First-principles data

Task: estimate the RPBE on rescaled r2SCAN geometries result for an isolated 0.63 nm thick (100) slab of AlCu3 (No. 59) (3 atomic layers, a and b labelled so that a is the shorter).
Answer: density of states at the Fermi level 0.405 states/(eV atom)